GaAlPAs [P3m1, #156], (0001) plane strained biaxially by +3%; PBEsol+D3(BJ); volume per atom 22 Å³/atom
ZnMoF<sub>6</sub> [P4/mmm, #123], P4/mmm chemical order, 67% hetero-pairs; DFT (r2SCAN); magnetic moment per atom 0.2 μ_B/atom